Calculated properties

Task: estimate the DFT-HSE06 result for ZrPdAuIn (#216) (under biaxial strain of +2% in the (111) plane, other dimensions fixed).
Answer: computed energy band gap 0.00 eV